Calculated properties

DFT (r2SCAN) run on ZrSSe, two-dimensional crystal finished: lowest optical-branch frequency at the BZ center (negative for an imaginary mode) = 120.0 1/cm
DFT (PBE) run on 2H-Ag, (0001) biaxial strain, ε = +0.75% finished: lowest optical-branch frequency at the BZ center (negative for an imaginary mode) = 66.75 1/cm
rVV10 run on ZrPdS₄ (space group #10), (100) in-plane biaxial strain of +2.4%, no out-of-plane cell relaxation finished: lowest optical-branch frequency at the BZ center (negative for an imaginary mode) = -74.49 1/cm
rigid-ion Morse (force field) run on tetragonal SrTiO₃ (space group #140), (001) biaxial strain, ε = +1.5% (remark: doubtful: this method may have relaxed the cell to another structure than the given one) finished: lowest optical-branch frequency at the BZ center (negative for an imaginary mode) = 161.9 1/cm
DFT (PBE) run on L12 ScAl₃, (001) in-plane biaxial strain of +1.5%, no out-of-plane cell relaxation finished: lowest optical-branch frequency at the BZ center (negative for an imaginary mode) = 215.8 1/cm
PET-MAD-S 1.6 (machine-learned potential) run on LaPd₃Se₄ (space group #223) finished: lowest optical-branch frequency at the BZ center (negative for an imaginary mode) = 12.48 1/cm
DFT (PBE) run on Hg₄S₃Te (space group #8) finished: lowest optical-branch frequency at the BZ center (negative for an imaginary mode) = 15.74 1/cm
PET-OMat-S (machine-learned potential) run on CdZnO₂ (space group #160), (0001) biaxial strain, ε = +1% finished: lowest optical-branch frequency at the BZ center (negative for an imaginary mode) = 67.90 1/cm
DFT (PBE) run on cubic LaAlO₃ (space group #221), (001) biaxial strain, ε = -1% finished: lowest optical-branch frequency at the BZ center (negative for an imaginary mode) = 142.9 1/cm
SevenNet-0+D3(BJ) (machine-learned potential) run on Al₂AsNO₈ (space group #16) finished: lowest optical-branch frequency at the BZ center (negative for an imaginary mode) = 61.66 1/cm
MACE-MPA-0 (machine-learned potential) run on YInAlN₃ (space group #4) finished: lowest optical-branch frequency at the BZ center (negative for an imaginary mode) = 100.1 1/cm
DFT (PBE) run on Ba2TiSnO6 (space group Fm-3m), +0.75% biaxial strain in the (110) plane finished: lowest optical-branch frequency at the BZ center (negative for an imaginary mode) = 110.5 1/cm, average electronic part of the relative permittivity = 5.363, isotropically averaged refractive index n(λ → ∞) = 2.316
DFT (r2SCAN) run on wurtzite InSb (space group #186), +0.75% [11̄00] uniaxial strain finished: lowest optical-branch frequency at the BZ center (negative for an imaginary mode) = 32.09 1/cm
PET-MAD-S 1.6+D3(BJ) (machine-learned potential) run on WMoS2Se2, sheet, +3.2% uniaxial strain along a shortest lattice vector finished: lowest optical-branch frequency at the BZ center (negative for an imaginary mode) = 117.1 1/cm
PET-OMat-S (machine-learned potential) run on IrNi3Sn4 (space group R3m) finished: lowest optical-branch frequency at the BZ center (negative for an imaginary mode) = -77.67 1/cm
DFT (PBE) run on AuSb2 (space group Pa-3) finished: lowest optical-branch frequency at the BZ center (negative for an imaginary mode) = 39.45 1/cm